Q: What does PET-OMat-S (machine-learned potential) give for NbVAsP (space group Imm2)?
A: The bulk modulus is 156 GPa.

Task: estimate the MACE-MPA-0 (machine-learned potential) result for Ta7WC6Si2 (space group Cm).
Answer: bulk modulus 267 GPa